[rev-vdW-DF2//r2SCAN+rVV10] Ru (0001), bare, tetrakis(dimethylamido)hafnium adsorbed on a full inhibitor layer of butylphosphonic acid (bound by BuPO3H2 → PC4H10O3* + ½ H2; 5.7 per nm²), surface cell area 1.57 nm² (remark: not checked against measurements; the reference layer relaxed to a lower form): molecular adsorption energy (negative if bound) = -0.56 eV